Calculated properties

α-quartz SiO$_2$(10-10) with 7.6 vicinal silanols per nm², etch step (*O)2Si(OH)2 + H2O(g) + H2O(g) → (*O)Si(OH)3 + *OH + H2O(g) (H2O breaking the Si-O back bond, with a second H2O as the proton's relay; once the site has reacted with 1 H2O), 1.31 nm² cell by HSE06-D3(BJ)//r2SCAN+rVV10 -> lowest unoccupied level of the slab (after the step, with any gaseous product gone, relative to vacuum) -1.43 eV